Simulation summary

PBEsol run on ordered NaTa0.5Nb0.5Se1.5Te0.5 (#8) finished: volumetric mass density = 6.759 g/cm³, mean nearest-neighbor separation = 2.702 Å, a = 31.20 Å, b-axis lattice constant = 3.563 Å, cell length c = 6.171 Å, angle between the a and c axes of the conventional cell = 101.4 °
r2SCAN run on YLuCl3F3 (Fmm2) finished: volumetric mass density = 3.339 g/cm³, mean nearest-neighbor separation = 2.306 Å, a = 8.518 Å, b-axis lattice constant = 10.46 Å, cell length c = 9.541 Å, average nearest-neighbor distance around F (CN = 2) = 2.150 Å
r2SCAN run on Ni3Pt5Si8Ge8 (#139) finished: volumetric mass density = 8.454 g/cm³, mean nearest-neighbor separation = 2.438 Å, a = 5.744 Å, cell length c = 23.30 Å, average nearest-neighbor distance around Ni (CN = 8) = 2.420 Å, average nearest-neighbor distance around Pt (CN = 8) = 2.554 Å
r2SCAN run on Ag12InSn2 (#87) finished: volumetric mass density = 9.911 g/cm³, mean nearest-neighbor separation = 2.928 Å, a = 6.630 Å, cell length c = 12.55 Å, average nearest-neighbor distance around In (CN = 12) = 2.962 Å, average nearest-neighbor distance around Sn (CN = 12) = 2.973 Å
r2SCAN run on ordered Na0.75Li0.25CaTlSn (#215) finished: volumetric mass density = 5.826 g/cm³, a = 7.581 Å
r2SCAN run on KAg3ZrSe3S (#160) finished: volumetric mass density = 4.597 g/cm³, mean nearest-neighbor separation = 2.574 Å, a = 8.772 Å, cell length c = 11.76 Å, average nearest-neighbor distance around Se (CN = 5) = 2.778 Å, average nearest-neighbor distance around S (CN = 5) = 2.627 Å
PBEsol run on ordered Ba0.25Ca0.75ZnSn (#12) finished: volumetric mass density = 5.467 g/cm³, mean nearest-neighbor separation = 2.865 Å, a = 18.12 Å, b-axis lattice constant = 4.640 Å, cell length c = 7.942 Å, angle between the a and c axes of the conventional cell = 115.3 °
r2SCAN run on Ta4V4Fe3Co (P4/nbm) finished: volumetric mass density = 11.35 g/cm³, mean nearest-neighbor separation = 2.459 Å, a = 5.834 Å, cell length c = 9.918 Å, average nearest-neighbor distance around Co (CN = 10) = 2.448 Å, average nearest-neighbor distance around Fe (CN = 10) = 2.525 Å